{"compound": "ordered Ge₀.₅Si₀.₅O₂(110) slab", "space_group": "C222₁, No. 20", "system": "10.2 Å film", "method": "optB88-vdW", "ionisation energy [eV]": 8.55}
{"compound": "ordered In₀.₇₅Ga₀.₂₅N(010) slab", "space_group": "Cm, No. 8", "system": "8.6 Å film", "method": "optB88-vdW", "ionisation energy [eV]": 5.49}